r²SCAN+rVV10 run on NbBO4 (I41/amd) finished: calculated density = 5.26 g cm⁻³, E_hull (compound itself excluded from the hull) = -73 meV per atom, cohesive energy (E_coh) = 6.94 eV/atom; vs measured: density 5.27 g/cm³ (zircon type, X-ray density)
r2SCAN run on NiLaC2 (Cc, #9) finished: r2SCAN resistivity of a square wire of width 8 nm at 300 K = 111.4 μΩ-cm
r2SCAN run on Sb16O23 (P-42_1m, #113), gap: HSE06, wavelength: 589, thickness: 500 finished: computed Kane energy parameter of the lowest vertical band-to-band transition = 0.00 eV
G0W0@r²SCAN (with r²SCAN's spin-orbit coupling added) run on TaLi5Si2O9 (P4mm, #99) finished: computed smallest direct gap from G0W0 with spin-orbit coupling = 6.24 eV, computed energy of the minimum direct gap above E_g in G₀W₀ with SO coupling = 0.30 eV
r²SCAN+rVV10 run on Os2BaB2 (I4/mmm, #139) finished: V/N = 18.2 Å3/atom
r2SCAN run on Pt2CdGa (P4/mmm) finished: hyperbolic window width ΔE = 0.00 eV, chroma in the L*a*b* color space = 3, CIE L* = 76, a* = 2, b* (yellowness/blueness) = 3, minimum ħω_p over polarizations = 5.90 eV
HSE06 run on CsLuC2O6 (I-4m2, #119) finished: static relative permittivity = 7.4
PBEsol, fully quasi-harmonic run on WTiLi2O6 (R3, #146) finished: direction-averaged CLTE (PBEsol, full QHA, T = 300 K) = 14.6 ×10⁻⁶ K⁻¹
PBE run on Cu2Ru3Ti4 (I4/mmm, #139) finished: current spin polarisation (positive for majority spin) = 0.0 %, ratio of the second-smallest to the smallest plasma frequency = 1.9
r²SCAN+rVV10 run on Zn2Lu (Imma, #74) finished: flat-surface solar absorptance = 35 %, plasmonic figure of merit −ε′/ε″ at 633 nm = 0.77, reflectance at 633 nm = 64 %, visible light transmittance of a film 10 nm thick = 38 %, reflectance contrast between polarisations at 633 nm = 12 points
r2SCAN run on hexagonal RuScSi finished: r2SCAN resistivity of a square wire of width 8 nm at 300 K = 42.7 μΩ-cm
r2SCAN run on Nb3Pb2TlO10 (C2/m, #12) finished: ΔH_f = -2.36 eV/atom
r2SCAN run on PbHgY (I4/mmm, #139) finished: net magnetic moment μ = 0.00 μB per atom
r²SCAN with independent particles and HSE06's gap, at long wavelengths run on MoTiHg3O2F8 (P2_1, #4) finished: zero-frequency birefringence at the independent-particle level = 0.419, static refractive index in the independent-particle approximation = 2.00
r²SCAN+rVV10 run on GaSiTe (R-3m) finished: calculated density = 4.69 g cm⁻³, E_hull (compound itself excluded from the hull) = 25 meV per atom, cohesive energy (E_coh) = 3.70 eV/atom
r2SCAN run on OsSc6Te2 (P-62m, #189) finished: root mean square Fermi velocity = 1.77 10⁵ m/s, plasma energy ratio max(ħω_p)/min(ħω_p) = 1.29
r²SCAN+rVV10, from the Fermi surface run on La6B2N7 (C2/m, #12) finished: ⟨ħω_p⟩ = 1.47 eV
r²SCAN+rVV10 run on Ga18Cs2Se19 (P-6, #174) finished: V/N = 31.2 Å3/atom
r2SCAN run on IrTh2Si3 (Imm2, #44) finished: V/N = 20.7 Å3/atom
r2SCAN run on PdTaCu3Te4 (P-43m, #215) finished: calculated density = 7.38 g cm⁻³, E_hull (compound itself excluded from the hull) = 143 meV per atom, cohesive energy (E_coh) = 3.83 eV/atom
HSE06 run on CaMgTe2 (Pmc21) finished: computed bandgap = 2.16 eV
r2SCAN run on Ac2FePdO6 (C2/m) finished: calculated density = 9.08 g cm⁻³, E_hull (compound itself excluded from the hull) = 24 meV per atom, cohesive energy (E_coh) = 5.74 eV/atom
r2SCAN run on AlHfOs2 (Fm-3m, #225) finished: ΔH_f = -0.56 eV/atom
r2SCAN run on ZnLaPO (P3m1, #156) finished: V/N = 18.4 Å3/atom